Relaxed structures from a DFT study of one S atom on free-standing graphene with a Stone-Wales defect

They can include metastable forms, forms that only their symmetry keeps from distorting, and reference structures, such as a clean host or a free molecule. Many lattices were held, and may come from another functional. Learned potentials proposed many of the starting structures, and made any amorphous part.

A sheet (72 C and 1 S atoms), relaxed in r2SCAN+rVV10:
73
Lattice="14.7365 0 0 -7.3683 12.7622 0 0 0 14" pbc="T T F"
C 4.339 4.619 5.531
C 4.305 6.023 5.469
C 1.828 6.069 5.532
C 3.061 6.741 5.469
C 5.537 6.695 5.543
C 3.027 8.145 5.543
C 3.112 3.954 5.566
C 1.867 4.673 5.566
C 5.499 8.09 5.59
C 4.254 8.809 5.59
C 5.57 3.891 5.682
C 6.784 5.994 5.691
C 0.582 6.77 5.683
C 1.797 8.873 5.691
C 3.153 2.567 5.772
C 0.645 4.015 5.773
C 6.805 4.579 5.753
C 0.561 8.184 5.753
C 6.72 8.748 5.801
C 4.213 10.195 5.801
C 4.331 1.808 5.917
C 5.575 2.486 5.85
C 8.033 3.87 5.949
C -0.602 4.656 5.918
C -0.637 6.073 5.851
C 8.003 6.691 5.863
C 7.967 8.108 5.937
C -0.667 8.894 5.949
C 1.791 10.278 5.863
C 3.036 10.955 5.937
C 6.797 1.771 6.002
C 1.947 1.949 6.024
C 8.045 2.455 6.043
C 0.712 2.662 6.024
C 9.265 4.568 6.045
C 9.233 5.991 6.008
C -1.867 6.773 6.002
C -1.899 8.196 6.043
C -0.679 10.309 6.045
C 0.569 10.993 6.008
C 6.75 0.359 6.09
C -3.066 6.026 6.09
C 10.433 6.738 6.094
C 6.653 10.1 6.056
C 5.418 10.812 6.056
C 0.617 12.405 6.094
C 9.255 0.324 6.158
C 4.241 0.407 6.157
C 9.283 1.738 6.182
C -1.77 3.878 6.157
C 10.505 3.854 6.18
C 11.715 4.586 6.152
C -4.349 8.178 6.158
C -3.138 8.91 6.182
C 9.137 8.886 6.17
C -1.917 11.026 6.18
C -1.888 12.44 6.152
C 3.126 12.357 6.171
C 10.547 2.42 6.267
C -3.18 10.345 6.267
C 11.782 0.245 6.384
C 1.807 0.64 6.415
C 11.799 1.697 6.406
C -0.351 1.886 6.416
C 13.048 2.437 6.372
C -5.681 10.327 6.384
C 7.718 10.878 6.436
C -4.432 11.068 6.406
C 5.56 12.124 6.437
C -4.415 12.52 6.372
C 0.356 0.62 6.827
C 7.013 12.149 6.84
S 0.008 0.015 8.531

A sheet (72 C and 1 S atoms), relaxed in r2SCAN+rVV10:
73
Lattice="14.7365 0 0 -7.3683 12.7622 0 0 0 14" pbc="T T F"
C 1.946 1.947 5.422
C 0.712 2.659 5.406
C 3.163 2.588 5.465
C 0.658 4.037 5.453
C 3.132 3.995 5.513
C 1.892 4.711 5.512
C -0.372 1.825 5.623
C 4.332 1.815 5.646
C -0.595 4.661 5.628
C 1.763 0.591 5.664
C 4.347 4.649 5.729
C 1.852 6.089 5.739
C 4.229 0.4 5.781
C 0.3 0.512 5.807
C 13.05 2.409 5.799
C 5.575 2.493 5.756
C -1.771 3.867 5.753
C 5.572 3.907 5.799
C -0.63 6.077 5.753
C 0.596 6.779 5.811
C -4.44 12.507 5.842
C 6.744 0.356 5.947
C 6.795 1.771 5.888
C 11.719 4.581 5.891
C -3.068 6.023 5.936
C -1.865 6.772 5.884
C -1.896 12.44 5.91
C 9.287 1.731 6.035
C 11.808 1.677 6.015
C 10.552 2.411 6.003
C 8.043 2.453 5.959
C 10.51 3.849 5.967
C 8.033 3.87 5.983
C 6.798 4.586 5.969
C 9.268 4.571 6.023
C 4.309 6.034 5.959
C 3.07 6.745 5.972
C -1.898 8.192 5.963
C 0.572 8.181 5.989
C -3.144 8.911 6.038
C -0.667 8.893 5.994
C -3.183 10.34 6.013
C -0.68 10.311 6.036
C -1.923 11.027 5.979
C 9.253 0.323 6.126
C 6.771 5.993 6.148
C 9.233 5.994 6.107
C 10.434 6.738 6.07
C -4.353 8.181 6.13
C 0.567 10.994 6.12
C -4.448 11.065 6.051
C 0.611 12.406 6.078
C 11.79 0.25 6.247
C 5.527 6.689 6.21
C 7.993 6.695 6.241
C 3.029 8.125 6.245
C 1.799 8.86 6.176
C 9.147 8.898 6.32
C -5.647 10.332 6.31
C 1.789 10.27 6.253
C 7.041 12.233 6.338
C 3.123 12.361 6.288
C 3.025 10.945 6.415
C 5.487 8.057 6.528
C 7.951 8.101 6.451
C 4.229 8.768 6.547
C 5.586 12.142 6.48
C 6.71 8.704 6.713
C 4.187 10.17 6.657
C 5.392 10.818 6.804
C 7.781 10.985 6.764
C 6.643 10.092 7.07
S 7.521 10.715 8.594

A sheet (72 C and 1 S atoms), relaxed in r2SCAN+rVV10:
73
Lattice="14.7365 0 0 -7.3683 12.7622 0 0 0 14" pbc="T T F"
C 3.163 2.578 5.516
C 0.649 4.023 5.512
C 3.129 3.98 5.496
C 1.882 4.698 5.495
C 1.941 1.938 5.552
C 0.704 2.646 5.56
C 4.334 1.811 5.717
C 4.349 4.638 5.67
C -0.603 4.661 5.697
C 1.843 6.087 5.671
C 5.578 2.487 5.802
C 5.572 3.902 5.783
C 4.309 6.031 5.848
C -0.635 6.077 5.782
C 0.594 6.781 5.782
C 4.235 0.402 5.907
C 1.77 0.603 5.865
C -0.364 1.821 5.89
C -1.776 3.874 5.875
C -1.868 6.775 5.947
C 3.07 6.75 5.852
C 6.795 1.769 5.981
C 13.036 2.417 6.005
C 8.036 3.871 6.03
C 6.802 4.583 5.953
C 11.719 4.587 5.993
C -3.065 6.03 6.017
C -1.902 8.199 6.039
C 0.572 8.186 5.97
C -0.668 8.898 6.043
C -1.897 12.443 6.037
C -4.436 12.512 6.014
C 6.744 0.36 6.066
C 0.31 0.545 6.115
C 8.05 2.451 6.062
C 10.51 3.858 6.074
C 9.266 4.571 6.083
C 6.773 5.988 6.088
C 9.235 5.994 6.145
C 5.523 6.681 6.097
C 10.435 6.741 6.14
C 3.032 8.128 6.113
C 1.801 8.864 6.121
C -0.682 10.311 6.124
C -1.925 11.03 6.113
C 9.282 1.741 6.199
C 11.809 1.73 6.239
C 10.552 2.428 6.169
C 7.997 6.687 6.219
C -4.351 8.18 6.22
C -3.142 8.912 6.155
C -3.186 10.349 6.165
C 0.569 10.995 6.203
C -4.442 11.076 6.22
C 0.61 12.407 6.2
C 9.247 0.323 6.29
C 1.793 10.272 6.277
C 5.475 8.051 6.374
C 7.961 8.091 6.398
C 4.243 8.767 6.387
C 9.141 8.885 6.376
C -5.675 10.343 6.428
C 3.025 10.952 6.48
C 3.092 12.353 6.48
C 6.7 8.705 6.554
C 4.213 10.157 6.623
C 7.114 12.223 6.636
C 11.768 0.311 6.699
C 7.748 10.917 6.678
C 6.638 10.062 6.779
C 5.417 10.747 6.857
C 5.638 12.168 6.962
S 12.387 0.186 8.505

A sheet (72 C and 1 S atoms), relaxed in r2SCAN+rVV10:
73
Lattice="14.7365 0 0 -7.3683 12.7622 0 0 0 14" pbc="T T F"
C 5.527 3.898 5.847
C 4.296 4.607 5.843
C 6.756 4.607 5.844
C 1.84 6.025 5.842
C 4.296 6.027 5.833
C 6.755 6.026 5.846
C 0.61 6.736 5.845
C 3.07 6.735 5.832
C 5.526 6.737 5.843
C 0.61 8.155 5.842
C 3.07 8.155 5.842
C 1.839 8.865 5.845
C 4.301 0.358 5.925
C 6.755 0.355 5.868
C 9.208 0.354 5.89
C 4.299 1.774 5.902
C 6.755 1.773 5.862
C 9.21 1.77 5.896
C 3.071 2.48 5.922
C 5.528 2.483 5.863
C 7.984 2.48 5.866
C 10.443 2.478 5.932
C -1.843 3.905 5.924
C 0.611 3.901 5.922
C 3.07 3.899 5.873
C 7.982 3.899 5.858
C 10.44 3.901 5.896
C -0.615 4.611 5.901
C 1.84 4.609 5.873
C 9.212 4.607 5.866
C 11.665 4.61 5.891
C -3.072 6.028 5.868
C -0.615 6.03 5.862
C 9.21 6.024 5.861
C -1.844 6.738 5.861
C 7.981 6.732 5.863
C 10.438 6.734 5.868
C -4.299 8.152 5.891
C -1.846 8.155 5.866
C 5.526 8.153 5.872
C 7.981 8.152 5.901
C -3.074 8.862 5.896
C -0.616 8.863 5.857
C 4.296 8.863 5.872
C 6.755 8.862 5.921
C 9.208 8.858 5.924
C -3.077 10.284 5.932
C -0.618 10.283 5.865
C 1.838 10.279 5.862
C 4.295 10.282 5.921
C -1.844 10.993 5.896
C 0.61 10.989 5.86
C 3.067 10.989 5.9
C -1.842 12.408 5.891
C 0.611 12.408 5.867
C 3.065 12.405 5.924
C 11.66 0.348 6.012
C 1.848 1.766 6.029
C 11.662 1.774 6.008
C 0.604 2.485 6.029
C 12.896 2.49 6.013
C -5.53 10.273 6.013
C 6.762 10.278 6.028
C -4.296 10.988 6.008
C 5.517 10.996 6.028
C -4.294 12.414 6.013
C 1.87 0.369 6.12
C -0.617 1.805 6.12
C 7.983 10.957 6.119
C 5.496 12.393 6.119
C 14.09 0.373 6.416
C -6.724 12.39 6.417
S -0.001 0 8.168

A sheet (72 C and 1 S atoms, net moment 2 μB), relaxed in r2SCAN+rVV10:
73
Lattice="14.7365 0 0 -7.3683 12.7622 0 0 0 14" pbc="T T F"
C 0.582 6.743 5.84
C 3.039 6.743 5.838
C 0.582 8.161 5.803
C 3.04 8.161 5.839
C -0.645 8.869 5.817
C 1.81 8.87 5.814
C -0.646 10.286 5.825
C 1.808 10.285 5.839
C 0.581 10.995 5.822
C 6.721 0.361 5.867
C 9.167 0.363 5.923
C 6.72 1.777 5.887
C 5.488 2.486 5.925
C 7.947 2.487 5.905
C 5.492 3.906 5.898
C 7.947 3.907 5.907
C 4.264 4.616 5.893
C 6.72 4.614 5.887
C 9.176 4.614 5.926
C -3.103 6.035 5.905
C -0.645 6.035 5.889
C 1.81 6.036 5.859
C 4.266 6.036 5.86
C 6.723 6.033 5.901
C 9.176 6.033 5.917
C -1.875 6.743 5.871
C 5.496 6.746 5.892
C 7.949 6.74 5.934
C 10.405 6.743 5.912
C -1.876 8.161 5.852
C -3.102 8.869 5.924
C 4.266 8.865 5.926
C -1.874 10.995 5.896
C 3.035 10.994 5.944
C -1.871 12.41 5.91
C 0.578 12.414 5.851
C 4.277 0.355 6.036
C 4.269 1.779 6.031
C 9.173 1.779 5.964
C 3.038 3.911 5.973
C 10.403 3.908 5.993
C -0.644 4.621 6.012
C 1.812 4.622 5.959
C 11.631 4.619 5.975
C -4.329 8.159 5.952
C 5.497 8.161 5.961
C 7.951 8.158 6.027
C -3.1 10.288 5.985
C 4.259 10.279 6.02
C 3.019 12.411 6.005
C 3.035 2.495 6.111
C 10.403 2.489 6.072
C -1.878 3.92 6.072
C 0.588 3.921 6.081
C 6.726 8.869 6.087
C 9.179 8.863 6.06
C 11.591 0.356 6.245
C -4.314 10.995 6.186
C -4.288 12.403 6.241
C 11.614 1.788 6.263
C 12.851 2.518 6.306
C -5.552 10.265 6.256
C 6.734 10.272 6.319
C 5.471 10.975 6.283
C 1.832 1.809 6.368
C 0.601 2.52 6.351
C -0.647 1.904 6.543
C 7.97 10.931 6.503
C 5.375 12.354 6.453
C 1.928 0.395 6.699
C -6.631 12.279 7.055
S 13.979 0.386 7.396
C -5.74 12.72 8.197

A sheet (72 C and 1 S atoms, net moment 2 μB), relaxed in r2SCAN+rVV10:
73
Lattice="14.7365 0 0 -7.3683 12.7622 0 0 0 14" pbc="T T F"
C -7.079 12.592 5.764
S 13.613 0.648 6.118
C -6.472 12.245 6.984
C -0.696 1.937 7.266
C 5.341 12.395 7.264
C 1.922 0.325 7.508
C 1.842 1.755 7.524
C 0.587 2.493 7.478
C 6.769 10.288 7.522
C 8.047 10.934 7.506
C 5.503 11.006 7.477
C 11.58 0.37 7.657
C 11.607 1.806 7.709
C 12.837 2.547 7.658
C 3.045 2.475 7.799
C 0.592 3.897 7.794
C 6.747 8.887 7.797
C 4.289 10.299 7.793
C 3.05 3.898 7.881
C -0.631 4.614 7.945
C 1.822 4.608 7.896
C 5.517 8.171 7.88
C 4.289 8.88 7.895
C -5.511 10.263 7.901
C 3.057 11.001 7.945
C -4.276 12.403 7.904
C 4.278 1.776 7.975
C 10.406 2.5 7.969
C -1.873 3.929 7.951
C 5.504 3.908 8.036
C 4.275 4.613 7.975
C 1.826 6.027 8.005
C 4.281 6.036 7.983
C 6.735 6.04 8.035
C 3.056 6.743 8
C 5.511 6.753 7.974
C 3.062 8.167 8.004
C 7.968 8.168 7.973
C -4.286 10.982 8
C 3.028 12.419 7.951
C 4.297 0.36 8.057
C 9.183 0.368 8.1
C 9.182 1.786 8.083
C 5.501 2.491 8.071
C 7.957 2.495 8.139
C 7.957 3.914 8.121
C 10.412 3.917 8.082
C 6.731 4.621 8.078
C 9.185 4.623 8.139
C 11.64 4.625 8.1
C -0.625 6.028 8.092
C 0.602 6.738 8.085
C 7.961 6.752 8.069
C 0.606 8.158 8.148
C 1.833 8.871 8.086
C 9.204 8.86 8.054
C 1.835 10.288 8.093
C 6.739 0.365 8.197
C 6.73 1.783 8.154
C -3.087 6.036 8.187
C 9.189 6.041 8.152
C -1.852 6.737 8.19
C 10.421 6.743 8.196
C -4.308 8.158 8.187
C -1.85 8.155 8.236
C -3.078 8.863 8.223
C -0.62 8.865 8.219
C -3.075 10.283 8.177
C -0.62 10.286 8.236
C -1.847 10.995 8.224
C 0.607 10.997 8.19
C -1.851 12.414 8.188
C 0.596 12.417 8.188

A sheet (72 C and 1 S atoms), relaxed in r2SCAN+rVV10:
73
Lattice="14.7365 0 0 -7.3683 12.7622 0 0 0 14" pbc="T T F"
S -0.449 0.903 5.532
C 0.51 0.082 6.756
C -0.572 2.096 6.806
C 1.88 0.49 7.06
C 1.901 1.905 7.165
C 0.661 2.65 7.195
C 12.927 2.557 7.319
C 11.761 1.736 7.52
C 3.103 2.55 7.516
C -4.36 12.463 7.451
C 4.276 0.385 7.571
C 4.312 1.804 7.598
C 11.828 0.285 7.718
C 10.511 2.445 7.699
C -1.831 3.948 7.653
C 0.63 3.978 7.651
C -0.614 4.665 7.746
C -4.403 11.045 7.732
C 7.142 12.183 7.676
C -1.861 12.429 7.716
C 9.273 0.333 7.819
C 6.766 0.356 7.769
C 6.781 1.771 7.788
C 9.268 1.75 7.779
C 5.548 2.487 7.775
C 8.024 2.464 7.835
C 3.083 3.934 7.798
C 10.47 3.88 7.8
C 11.672 4.628 7.825
C -3.152 10.331 7.828
C -1.891 11.016 7.799
C 0.639 12.408 7.845
C 5.54 3.892 7.943
C 8.008 3.879 7.938
C 1.85 4.646 7.867
C 9.237 4.586 7.943
C -3.087 6.051 7.949
C -0.633 6.066 7.938
C -0.654 10.306 7.922
C 0.595 10.996 7.946
C 5.652 12.186 7.868
C 3.16 12.383 7.891
C 4.304 4.603 8.005
C 6.772 4.584 8.049
C -1.87 6.773 7.968
C 10.417 6.756 8.033
C -4.347 8.189 8.043
C -1.887 8.194 7.985
C -3.127 8.907 7.957
C -0.652 8.891 8.006
C -5.641 10.346 8.002
C 1.824 6.04 8.076
C 9.215 6.007 8.069
C 0.592 6.76 8.058
C 0.579 8.176 8.104
C 9.152 8.9 8.141
C 1.817 10.285 8.101
C 3.063 10.974 8.119
C 4.282 5.999 8.217
C 6.757 5.991 8.227
C 3.049 6.718 8.23
C 7.986 6.701 8.225
C 1.811 8.868 8.195
C 7.79 10.948 8.163
C 5.51 6.682 8.333
C 3.03 8.129 8.314
C 7.968 8.12 8.311
C 4.235 10.218 8.346
C 5.459 10.87 8.304
C 4.253 8.807 8.431
C 6.682 10.148 8.43
C 5.486 8.081 8.464
C 6.719 8.764 8.468

A sheet (72 C and 1 S atoms), relaxed in r2SCAN+rVV10:
73
Lattice="14.7365 0 0 -7.3683 12.7622 0 0 0 14" pbc="T T F"
S -0.374 0.946 5.434
C 0.31 0.44 7.085
C -0.4 1.844 7.064
C 1.805 0.584 7.313
C 0.75 2.68 7.285
C 1.958 1.967 7.37
C 12.996 2.433 7.5
C -4.426 12.503 7.544
C 3.162 2.594 7.628
C -1.791 3.875 7.602
C 0.671 4.014 7.575
C -0.598 4.659 7.633
C 4.248 0.402 7.657
C 11.803 1.695 7.724
C 4.337 1.819 7.709
C -4.446 11.059 7.735
C 10.539 2.423 7.828
C 10.498 3.855 7.84
C 3.122 3.976 7.837
C 11.704 4.587 7.764
C 1.886 4.681 7.826
C -3.074 6.026 7.84
C -0.63 6.057 7.814
C -1.872 6.764 7.845
C -3.178 10.339 7.805
C -1.917 11.019 7.824
C 7.061 12.193 7.822
C -1.887 12.439 7.782
C 11.811 0.246 7.941
C 6.751 0.356 7.866
C 9.286 1.739 7.909
C 6.796 1.769 7.895
C 5.573 2.493 7.878
C 8.046 2.456 7.942
C -1.899 8.189 7.895
C -3.142 8.908 7.879
C -0.676 10.304 7.949
C 9.263 0.32 7.973
C 5.564 3.901 8.035
C 8.033 3.873 8.02
C 9.259 4.574 7.979
C 1.838 6.061 8.044
C 10.426 6.743 7.957
C 0.594 6.76 7.986
C -4.356 8.183 7.962
C -0.667 8.887 7.973
C -5.676 10.355 7.957
C 0.576 10.989 8.037
C 0.625 12.403 7.962
C 4.338 4.629 8.068
C 6.796 4.588 8.132
C 9.229 6 8.055
C 0.569 8.168 8.087
C 9.137 8.9 8.088
C 7.731 10.965 8.12
C 5.615 12.165 8.089
C 3.14 12.361 8.082
C 8.001 6.702 8.242
C 1.793 10.273 8.219
C 4.298 6.014 8.282
C 6.774 5.991 8.293
C 3.054 6.726 8.272
C 7.97 8.117 8.307
C 1.794 8.855 8.264
C 3.038 10.954 8.293
C 5.524 6.686 8.417
C 3.018 8.123 8.402
C 6.718 8.761 8.528
C 6.659 10.13 8.5
C 4.212 10.196 8.518
C 5.432 10.834 8.481
C 5.484 8.077 8.566
C 4.241 8.788 8.562

A sheet (72 C and 1 S atoms), relaxed in r2SCAN+rVV10:
73
Lattice="14.7365 0 0 -7.3683 12.7622 0 0 0 14" pbc="T T F"
C 4.275 6.039 5.922
C 5.513 3.908 5.988
C 4.282 4.622 5.954
C 6.744 4.613 5.993
C 1.814 6.043 6.016
C 6.74 6.032 5.989
C 3.045 6.749 5.954
C 5.505 6.741 5.954
C 3.041 8.169 6.016
C 6.744 1.782 6.136
C 5.516 2.494 6.096
C 7.976 2.487 6.146
C 3.059 3.928 6.064
C 7.971 3.905 6.088
C 1.822 4.63 6.106
C 9.201 4.61 6.146
C 9.196 6.029 6.136
C 7.966 6.737 6.097
C 0.583 6.754 6.079
C 5.495 8.148 6.065
C 0.579 8.173 6.095
C 1.81 8.878 6.079
C 4.269 8.868 6.106
C 6.736 0.366 6.202
C -3.091 6.04 6.208
C -0.64 6.049 6.16
C 10.418 6.745 6.202
C -1.87 6.757 6.193
C -1.878 8.177 6.236
C -0.647 8.881 6.193
C -0.653 10.299 6.236
C 1.809 10.291 6.16
C 0.58 11.002 6.193
C 0.591 12.418 6.208
C 9.19 0.362 6.269
C 4.293 1.794 6.251
C 9.2 1.778 6.268
C 3.075 2.527 6.267
C 0.6 3.931 6.313
C 10.428 3.904 6.268
C -0.633 4.631 6.273
C 11.648 4.621 6.27
C 7.96 8.146 6.251
C -4.322 8.162 6.315
C 6.716 8.834 6.267
C 4.263 10.276 6.313
C 3.04 10.994 6.273
C -1.861 12.422 6.314
C 4.291 0.38 6.427
C 10.437 2.481 6.38
C -1.858 3.923 6.375
C -3.106 8.884 6.361
C 9.184 8.855 6.427
C -1.879 11.009 6.36
C 3.04 12.409 6.374
C -3.121 10.309 6.499
C 11.625 0.341 6.641
C 11.648 1.782 6.614
C 12.885 2.522 6.641
C 1.903 1.882 6.684
C 0.617 2.551 6.676
C 6.689 10.172 6.684
C 5.466 10.951 6.675
C -5.566 10.232 6.799
C -4.334 11.009 6.784
C -4.275 12.465 6.799
C -0.615 1.917 6.927
C 5.399 12.334 6.927
C 2.013 0.563 7.147
C 7.886 10.737 7.146
S 13.985 0.433 8.015
C 1.029 0.199 8.078
C 7.709 11.772 8.077

A sheet (72 C and 1 S atoms), relaxed in r2SCAN+rVV10:
73
Lattice="14.7365 0 0 -7.3683 12.7622 0 0 0 14" pbc="T T F"
S 14.136 0.336 5.403
C -0.623 1.885 6.177
C 5.422 12.349 6.209
C 11.635 1.782 6.334
C 12.868 2.518 6.341
C 11.617 0.347 6.363
C 10.421 2.482 6.509
C 9.189 1.773 6.616
C 0.582 2.486 6.559
C -1.867 3.914 6.584
C 10.419 3.905 6.606
C 5.499 11 6.577
C 3.04 12.409 6.606
C 9.186 0.359 6.67
C 7.964 2.482 6.69
C 0.589 3.905 6.688
C 5.506 3.899 6.749
C 7.961 3.902 6.691
C -0.635 4.615 6.67
C 6.736 4.609 6.725
C 9.191 4.61 6.682
C 11.641 4.616 6.653
C 6.737 6.029 6.74
C 5.508 6.741 6.749
C 5.51 8.157 6.745
C 4.273 10.285 6.703
C 3.047 10.992 6.691
C 6.742 0.356 6.811
C 1.815 1.753 6.808
C 4.28 1.774 6.847
C 6.738 1.774 6.768
C 3.049 2.475 6.788
C 5.508 2.484 6.79
C 3.049 3.896 6.753
C 1.819 4.61 6.767
C 4.275 4.606 6.756
C -3.091 6.031 6.76
C -0.633 6.032 6.767
C 1.822 6.025 6.798
C 4.277 6.029 6.764
C 9.191 6.026 6.752
C -1.862 6.739 6.803
C 0.593 6.737 6.813
C 3.052 6.736 6.795
C 7.962 6.734 6.772
C 10.42 6.735 6.795
C 0.594 8.156 6.847
C 3.054 8.157 6.802
C 7.965 8.155 6.82
C 1.823 8.866 6.821
C 4.278 8.866 6.771
C 6.742 8.867 6.769
C 1.821 10.281 6.782
C 6.75 10.293 6.787
C 0.595 10.991 6.818
C 0.596 12.41 6.775
C 4.296 0.355 6.931
C -4.312 8.151 6.881
C -1.861 8.154 6.881
C -3.088 8.861 6.936
C -0.63 8.863 6.883
C 9.195 8.856 6.901
C -0.63 10.282 6.891
C -1.856 10.992 6.948
C -1.849 12.406 6.898
C -3.089 10.283 7.016
C 1.875 0.384 7.148
C -5.546 10.263 7.056
C 7.957 10.938 7.091
C -4.306 10.988 7.12
C -4.282 12.416 7.104
C -6.678 12.317 7.528
C 0.563 0.308 8.597

A sheet (72 C and 1 S atoms), relaxed in r2SCAN+rVV10:
73
Lattice="14.7365 0 0 -7.3683 12.7622 0 0 0 14" pbc="T T F"
S 14.027 1.207 5.784
C -7.244 12.62 5.968
C -6.628 12.255 7.157
C -0.732 1.825 7.509
C 1.849 0.324 7.586
C 1.798 1.748 7.681
C 0.559 2.459 7.748
C 8.02 10.919 7.668
C 6.775 10.292 7.848
C -4.299 12.395 7.836
C 4.267 1.771 7.942
C 3.03 2.469 7.867
C 12.824 2.528 7.878
C -5.512 10.253 7.922
C -4.287 10.976 7.919
C 5.56 11.069 7.915
C 4.283 0.351 7.956
C 11.674 0.385 8.013
C 11.621 1.816 7.986
C 5.493 2.484 8.036
C 0.578 3.88 7.969
C 3.038 3.889 7.967
C 1.81 4.598 8.007
C 4.267 4.608 8.034
C 5.517 8.171 8.045
C 4.298 8.895 8.018
C 6.75 8.879 8.008
C 4.314 10.326 7.984
C 3.076 11.015 8.045
C 5.524 12.477 8.03
C 6.739 0.361 8.084
C 9.198 0.37 8.087
C 6.726 1.779 8.087
C 9.178 1.788 8.118
C 7.951 2.491 8.128
C 10.4 2.506 8.099
C -1.878 3.922 8.067
C 5.495 3.903 8.06
C 7.951 3.912 8.147
C -0.637 4.613 8.056
C 6.724 4.617 8.118
C -0.627 6.027 8.131
C 1.823 6.025 8.068
C 4.276 6.033 8.063
C 6.731 6.036 8.12
C 0.602 6.739 8.112
C 3.055 6.746 8.063
C 5.505 6.749 8.083
C 7.96 6.744 8.148
C 0.609 8.162 8.124
C 3.067 8.173 8.058
C 7.971 8.161 8.087
C -0.617 8.868 8.145
C 1.837 8.878 8.088
C 9.207 8.853 8.098
C -3.071 10.28 8.063
C -0.616 10.286 8.121
C 1.843 10.296 8.086
C -1.845 10.993 8.083
C 0.612 10.999 8.105
C -1.855 12.41 8.05
C 0.604 12.419 8.096
C 3.066 12.43 8.052
C 10.406 3.92 8.158
C 9.178 4.623 8.182
C 11.635 4.624 8.175
C -3.088 6.038 8.214
C 9.186 6.038 8.197
C -1.855 6.74 8.188
C 10.422 6.741 8.216
C -4.303 8.153 8.177
C -1.849 8.157 8.177
C -3.075 8.861 8.152
